Mo₂Ta₂Nb₃ (#166) by PET-OMAD-S (machine-learned potential) -> atomic volume 16.9 Å^3/atom
Pd₃Pt (#187) by EAM (force field) -> atomic volume 14.7 Å^3/atom